Calculated properties

Ti3WPd2 (Cmmm), at 1.5 GPa | HSE06 (remark: without LO-TO splitting) | ω_max(Γ): 271 cm⁻¹
rhombohedral BCl2KO3Zn2 (R32, #155) | N12 (remark: without LO-TO splitting) | ω_max(Γ): 1293 cm⁻¹